DFT results

[r2SCAN] Se3 Si1 Tl2 (P-1): RMS displacement per Cartesian direction of Si atoms at 0 K = 5.1 pm, RMS displacement per Cartesian direction of Si atoms at 300 K = 12.7 pm, RMS displacement per Cartesian direction of Se atoms at 0 K = 5.1 pm, RMS displacement per Cartesian direction of Se atoms at 300 K = 15.4 pm, RMS displacement per Cartesian direction of Tl atoms at 0 K = 4.9 pm, RMS displacement per Cartesian direction of Tl atoms at 300 K = 19.1 pm
[r2SCAN] La1 O6 Sb1 Sn1 (P312): RMS displacement per Cartesian direction of La atoms at 0 K = 3.5 pm, RMS displacement per Cartesian direction of La atoms at 300 K = 7.8 pm
[r2SCAN] Al2 As1 Sb1 (I-42d): RMS displacement per Cartesian direction of Al atoms at 0 K = 5.3 pm, RMS displacement per Cartesian direction of Al atoms at 300 K = 9.6 pm, RMS displacement per Cartesian direction of As atoms at 0 K = 4.2 pm, RMS displacement per Cartesian direction of As atoms at 300 K = 8.9 pm, RMS displacement per Cartesian direction of Sb atoms at 0 K = 3.8 pm, RMS displacement per Cartesian direction of Sb atoms at 300 K = 9.1 pm
[r2SCAN] zincblende magnesium selenide (F-43m): RMS displacement per Cartesian direction of Mg atoms at 0 K = 6.1 pm, RMS displacement per Cartesian direction of Mg atoms at 300 K = 12.8 pm, RMS displacement per Cartesian direction of Se atoms at 0 K = 4.7 pm, RMS displacement per Cartesian direction of Se atoms at 300 K = 12.0 pm
[r2SCAN] Ga1 In3 N4 (Cm): RMS displacement per Cartesian direction of N atoms at 0 K = 5.2 pm, RMS displacement per Cartesian direction of N atoms at 300 K = 7.3 pm, RMS displacement per Cartesian direction of Ga atoms at 0 K = 3.7 pm, RMS displacement per Cartesian direction of Ga atoms at 300 K = 6.7 pm, RMS displacement per Cartesian direction of In atoms at 0 K = 3.4 pm, RMS displacement per Cartesian direction of In atoms at 300 K = 7.0 pm
[r2SCAN] As2 Ca1 Sr1 Zn1 (Cmc21): RMS displacement per Cartesian direction of Ca atoms at 0 K = 5.0 pm, RMS displacement per Cartesian direction of Ca atoms at 300 K = 9.6 pm, RMS displacement per Cartesian direction of Zn atoms at 0 K = 4.8 pm, RMS displacement per Cartesian direction of Zn atoms at 300 K = 10.5 pm, RMS displacement per Cartesian direction of As atoms at 0 K = 4.2 pm, RMS displacement per Cartesian direction of As atoms at 300 K = 9.1 pm
[r2SCAN] AgCd2GaS4 (Pmn21): RMS displacement per Cartesian direction of Cd atoms at 0 K = 4.7 pm, RMS displacement per Cartesian direction of Cd atoms at 300 K = 13.2 pm
[r2SCAN] hexagonal delafossite copper scandium oxide: RMS displacement per Cartesian direction of O atoms at 0 K = 5.2 pm, RMS displacement per Cartesian direction of O atoms at 300 K = 7.7 pm, RMS displacement per Cartesian direction of Sc atoms at 0 K = 4.2 pm, RMS displacement per Cartesian direction of Sc atoms at 300 K = 7.6 pm, RMS displacement per Cartesian direction of Cu atoms at 0 K = 5.2 pm, RMS displacement per Cartesian direction of Cu atoms at 300 K = 12.2 pm